- initially adsorbate-free Cu(110) slab with N added at an areal density of 2.8 nm⁻², recoil ejection of N from the surface, N knocked outward at 0° to the surface normal, starting 0.02 Å below the highest atom, 4 N-Cu bonds to the substrate, 0.72 nm² supercell at 0 K: r2SCAN mean length of its N-Cu bonds to the surface before the kick 1.86 Å, q_Bader of the kicked N (before the kick) -1.07 e, mean Bader charge ⟨q_Cu⟩ of its bonding partners before the recoil 0.36 e